Simulation summary

At the r²SCAN level, TaN (P-6m2) (WC-type structure, in tension along [10-10], other stresses relaxed) (remark: this method missed its lab check) shows an ideal strength in tension (first peak of the true stress vs. strain curve) of 66.9 GPa and an ideal strength to Young's modulus ratio of 0.112.